Simulation summary

| Formula | Space group | Method | Relative energy (rutile phase = 0) [meV per atom] |
|---|---|---|---|
| RuO2 | I4_1/amd | GFN1-xTB (tight binding) | 173.0 |